First-principles data

Ra2CoMoO6 in Fm-3m by r2SCAN+U shifted to the HSE06 gap → energy at which direct absorption first reaches 10 per micrometre 3.53 eV, direct-transition absorption coefficient α(589 nm) 0.00 per μm, ideal solar conversion efficiency of a 0.5 micron thick PV cell without phonon-assisted absorption 2.5 %
K4W2OCl10 in I4/mmm by r2SCAN+U+rVV10 shifted to the HSE06 gap → energy at which direct absorption first reaches 10 per micrometre 1.84 eV, ideal solar conversion efficiency of a 0.5 micron thick PV cell without phonon-assisted absorption 16.3 %
CrKRb2F6 in Fm-3m by r2SCAN+U shifted to the HSE06 gap → energy at which direct absorption first reaches 10 per micrometre 8.87 eV, direct-transition absorption coefficient α(589 nm) 0.00 per μm, ideal solar conversion efficiency of a 0.5 micron thick PV cell without phonon-assisted absorption 0.0 %
ThCs2Br6 in Fm-3m by r2SCAN+rVV10 shifted to the HSE06 gap → energy at which direct absorption first reaches 10 per micrometre 5.55 eV, direct-transition absorption coefficient α(589 nm) 0.00 per μm, ideal solar conversion efficiency of a 0.5 micron thick PV cell without phonon-assisted absorption 0.0 %
CaO by r2SCAN shifted to the HSE06 gap → energy at which direct absorption first reaches 10 per micrometre 5.87 eV, direct-transition absorption coefficient α(589 nm) 0.00 per μm, ideal solar conversion efficiency of a 0.5 micron thick PV cell without phonon-assisted absorption 0.0 %
NpDyK2O6 in Fm-3m by r2SCAN shifted to the HSE06 gap → energy at which direct absorption first reaches 10 per micrometre 4.01 eV, direct-transition absorption coefficient α(589 nm) 0.00 per μm, ideal solar conversion efficiency of a 0.5 micron thick PV cell without phonon-assisted absorption 0.2 %
ScY3O6 in Ia-3 by r2SCAN shifted to the HSE06 gap → energy at which direct absorption first reaches 10 per micrometre 6.18 eV, direct-transition absorption coefficient α(589 nm) 0.00 per μm, ideal solar conversion efficiency of a 0.5 micron thick PV cell without phonon-assisted absorption 0.0 %
BiSmRa2O6 in Fm-3m by r2SCAN shifted to the HSE06 gap → energy at which direct absorption first reaches 10 per micrometre 4.43 eV, direct-transition absorption coefficient α(589 nm) 0.00 per μm, ideal solar conversion efficiency of a 0.5 micron thick PV cell without phonon-assisted absorption 0.0 %